Calculated properties

We ran r²SCAN+rVV10 on the etch reaction ZrO2(s) + 4 CH3OH(g) → Zr(OCH3)4(g) + 2 H2O(g) of ZrO2 (bulk) [P21/c] and found that its energy change of the overall reaction per etched atom is 1.79 eV.